formula	space group	system	method	remark	result
tetragonal Li3Br2I	I4/mmm, tetragonal	-	DFT-PBEsol	-	formation energy -1.56 eV/atom
monoclinic WTi3Si4	Pm, monoclinic	+1% uniaxial strain along [100], other dimensions held	DFT-PBEsol	-	mean distance to the nearest neighbour 2.468 Å; shortest distance from Si to its first shell of neighbours 2.394 Å; longest distance from Si to its first shell of neighbours 2.733 Å
orthorhombic TiTaSiGe	Pmmm, orthorhombic	-3% biaxial strain in the (010) plane, other dimensions held	LDA (VWN)	-	density of states within about 0.2 eV of the Fermi level 0.445 states/eV per atom
Cs3MnZn2F9	P63/mmc	-	PBE+U	-	largest spin moment on one atom 4.680 μB
hexagonal InPbAsI2	P-6m2, hexagonal	on the lattice of YPbAsI2	optB88-vdW	doubtful	density of states within about 0.2 eV of the Fermi level 0.222 states/eV per atom
SnSi3	C2	on the lattice of GeSi3	PBE+SOC	-	density of states within about 0.2 eV of the Fermi level 0.178 states/eV per atom
rhombohedral Cs6OBr4	R-3c, rhombohedral	-	DFT-PBEsol	-	volume 41.4 Å³/atom
InBNSb	P3m1	+2.4% biaxial strain in the (0001) plane	DFT (r2SCAN)	-	lattice constant a 3.707 Å; lattice constant c 6.088 Å; density 5.989 g/cm³; mean distance to the nearest neighbour 1.918 Å; shortest distance from Sb to its first shell of neighbours 2.351 Å; longest distance from Sb to its first shell of neighbours 2.351 Å